DFT results

Sc3PbN (Pm-3m), partner: Ag(001), face: (1 0 0); r²SCAN; adhesion work on the Ag(001) surface (r2SCAN meta-GGA): 1.71 J/m²
perovskite AlTi3C, partner: Ag(001), face: (1 0 0); r²SCAN; adhesion work on the Ag(001) surface (r2SCAN meta-GGA): 2.47 J/m²; wetting ratio with the silver (001) surface calculated using the r²SCAN meta-GGA: 1.24